First-principles data

compound	system	functional	remark	result
bare SnO2(110) in the rutile structure	ordered monolayer of the carboxylic acid C12H25NO2 (R-COOH → RCOO* + H*, R = 11-aminoundecyl, H* on a surface anion), 4.66 molecules per nm², 2 per cell	optB88-vdW on rev-vdW-DF2 geometries	not checked against measurements; sensitive to the slab's thickness; not every molecule is bonded to the surface; protons moved, so the layer isn't quite the equation's product	reaction energy per molecule (from the uncoated surface and the gas, negative if favourable) -3.28 eV
pristine W(110)	surface W atom (bonded to 10 W, and to Ti and I of the adsorbate; level with the adsorbate-free surface's top heavy atom; one of 4 alike) beside reacted TiI4 (split into I3Ti (on W) and I (on W)), coverage 0.88 per nm²	r2SCAN+rVV10	other products may be lower	shortest bond length W-W 2.69 Å; longest bond length W-W 3.21 Å; bond length W-Ti (to the adsorbate) 2.64 Å; bond length W-I (to the adsorbate) 2.88 Å